Simulation summary

Crystal & Space group & System & Theory & Remark & Result \\
\hline
aqueous cleavage of the Si-Si bond of Si(OH)-Si at a corner of a ten-atom cage cut from silicon and capped with H, as on a (111) face (a cluster model of silicon) by HF with H3O⁺ & - & 3 extra explicit H2O, [preassociated etchant] = 1 M, associative mechanism & LC-ωPBE-D3(BJ)/SMD//B3LYP-D4 & this method missed its lab check & Gibbs energy change ΔG for forming the prereaction complex from the separated reactants at 25 °C 18.2 kJ mol⁻¹; Gibbs free energy difference ΔG at 25 °C of transition state 1 (Si-F formation accompanied by H transfer) with respect to the sum of the isolated reactants 88.8 kJ mol⁻¹; relative Gibbs energy of the intermediate adduct (25 °C, separated reactants taken as zero) 82.8 kJ mol⁻¹; TS2 free energy relative to the sum of the isolated reactants (Si-Si breaking, transfer of 3 H, T = 25 °C) 131.6 kJ mol⁻¹; ΔG_PC relative to isolated reactants (T = 25 °C) -55.3 kJ mol⁻¹ \\
bulk ZnSe (F-43m) in which Cu substitutes for 6.25% of the Zn (N_Cu = 1.4×10²¹ cm⁻³) & - & periodic impurity array (q = 0), undoped r2SCAN latt. params., site sym. -43m & DFT (r2SCAN) & not checked against measurements & mean Cu nearest-neighbour bond length 2.408 angstrom; off-site displacement of the copper atom 0.00 angstrom; mean bond distance between the atom to be replaced and its first neighbours in the perfect host crystal 2.454 angstrom \\
Sn_Zn near the a-Al₂O₃/a-InGaZn₄O₇ interface & - & at a depth of 0.3 Å in amorphous Al₂O₃ from interface 2, 3-fold coordinated by O & hybrid DFT (HSE06) & one site in one model; a metastable level; this method missed its lab check; includes rebonding & vertical CTL (+1 → +2) referenced to the VBM of a-InGaZn₄O₇ 0.36 eV; Franck-Condon relaxation energy in charge state +2 after the vertical transition from +1 1.73 eV; ΔQ between the relaxed geometries of charge states +2 and +1 9.7 amu^½ Å \\
amorphous SiO₂ slab bearing 4.1 OH per square nanometer of surface & - & band of the Hf-O stretch of OH bonded to Hf (mixed with the motion of the slab's own bonds; the higher in wavenumber of 2 such; one mode per cell) at the reacting site before the step O-H* + O-Hf(OH)3* → (O)2Hf(OH)2* + H2O (earlier: HfCl4 binds at O-H and loses Cl as HCl, then H2O replaces the grafted group's Cl with OH, releasing HCl (three times)), 1.5 nm² supercell & r²SCAN+rVV10 & not checked against measurements; one small patch, and a learned potential made the glass; less sure, as it couples to atoms that were held & IR intensity per cell with the field normal to the surface 210 km/mol \\
zinc-blende ZnS & F-43m & interstitial As & DD-RSH-CAM & a lower state may be missing; a charge may not be stable; this method missed its lab check & E(+/0) - E_VBM 2.31 eV; E_CBM - E(+/0) 1.79 eV; E(0/−) - E_VBM 2.54 eV; E_CBM - E(0/−) 1.55 eV \\
N grain boundary diffusion along the Σ9 (114)[1-10] symmetric tilt boundary in fcc Rh & - & - & DFT (PBEsol) & the same calculation in r2SCAN missed its lab check & ΔE_sub of N relative to the most stable N state there 1.58 eV; energy of N in the interstitial position above its ground-state configuration there 0.00 eV \\
gaseous Cu(P(CH3)3)(C2H5) & - & - & ωB97X-D3(BJ) & - & total dipole moment 7.07 D \\
zinc-blende InP & F-43m & Ta on In's site, net spin 1 μB at charge +1 and 2 μB at charge 0 & hybrid DFT (HSE06) & such values missed their lab check & relaxation energy in charge state +1, from the equilibrium geometry of charge state 0 0.12 eV; Huang–Rhys factor in charge state +1, starting from the geometry of charge state 0 5.4; effective phonon energy ħΩ in charge state +1, along the +1/0 configuration coordinate 20 meV; relaxation energy in charge state 0, from the equilibrium geometry of charge state +1 0.12 eV; Huang–Rhys factor in charge state 0, starting from the geometry of charge state +1 5.3; effective phonon energy ħΩ in charge state 0, along the +1/0 configuration coordinate 21 meV \\
reaction Mo((CH3)3CN)(N(CH3)2)2* → Mo((CH3)3CN)(N(CH3)2)* + N(CH3)2* on Mo/N-terminated β-Mo2N(001) & - & - & RPBE//rev-vdW-DF2 & this method puts whole depositions too far uphill; the program warned about an electronic state & reaction energy relative to isolated adsorbed species, without coadsorbate interactions -0.43 eV \\
baddeleyite-type hafnium dioxide & - & lead dopant on a hafnium site (Pb(Hf)), charge +1, spin 1/2, about C1 symmetry, nucleus: Pb with 7 O at 2.10 to 2.35 Å, part of the defect, 2.35 Å from the atom with the most spin & DD-PBE0 on HSE06 geometries & - & atomic spin population (Voronoi partitioning) -0.003 electrons \\
adsorbate-free Mo (110) facet & - & surface Mo atom (bonded to 10 Mo, and to Cl and Si of the adsorbate; 0.1 Å above the adsorbate-free surface's top heavy atom; one of 3 alike) beside reacted SiMeCl3 (split into CH3Si (on Mo) and 3 × Cl (on Mo)), areal coverage of 0.89 per square nanometer & RPBE ΔSCF on r²SCAN+rVV10 geometries & its lab check passed, but had no case like this; other products may be lower & Mo 3d5/2 binding energy (referenced to the Fermi level, calibrated to one measured line) 227.85 eV; Mo 3d5/2 binding energy shift relative to the substrate peak -0.04 eV \\
diffusion of the Al self-interstitial along the coincidence interface of RuAl(110) with Si-terminated 3C-SiC(111) & - & matched at 13:20 surface cells, rotated by 16.1°, SiC strained by 0.8% and -1.3% & DFT (PBEsol) & the same calculation in r2SCAN missed its lab check; an idealized interface; the defect's lowest form includes an antisite, and might come apart; a path might leave an antisite behind & migration barrier along [001] 2.53 eV; migration barrier along [1-10] 2.53 eV; lowest-direction migration energy relative to bulk 2.20 eV; migration barrier in the easiest direction minus the bulk's, plus the segregation energy -1.28 eV \\